Compound  Symmetry  System  lab value  Functional  Remark  Result
AlB2-type MgB2  -  under 9 GPa  MgB2 (P6/mmm) at ambient pressure: band gap = 0 eV (a metal, no gap)  PW91  -  calculated E_gap 0.00 eV
ordered In0.5Ga1.5O3  Cm, No. 8  under 1.5 GPa  -  DFT (PBEsol)  -  a 11.27 Å; cell parameter along the b axis 3.095 Å; c 6.489 Å; density 6.400 g/cm^3; average distance from each atom to its closest neighbor 1.914 Å; distance from gallium to the closest atom in its first coordination shell 1.805 Å
LuPrSn6  P4/mmm, No. 123  under biaxial strain of +0.8% in the (001) plane  -  DFT (r2SCAN)  -  net magnetic moment μ 0.32 μB/atom
RuCoPtSi6  I4mm  -  -  DFT (PBEsol)  -  V/N 14.4 Å³ per atom
InGaZnO4  R3m, No. 160  under uniaxial strain of -3% in the [11-20] direction  -  PET-MAD-S 1.6 (machine-learned potential)  -  V/N 11.5 Å³ per atom
LaYGa2O6  P4/mmm  at 12 GPa  -  revPBE  -  V/N 11.1 Å³ per atom
MgCuO2  Amm2, No. 38  -  -  DFT (r2SCAN)  doubtful: it includes the strain energy of another functional's geometry  ΔEf -1.83 eV atom⁻¹
ZrSi3O8  Cmmm, No. 65  -  -  MACE-MPA-0 (machine-learned potential)  -  bulk modulus K 245 GPa